C6 La1 Si1 in P-1 | r2SCAN+D4 | ρ 4.05 g/cc | E_compound − E_competing phases 9 meV per atom | D(E_F) 0.19 per eV per atom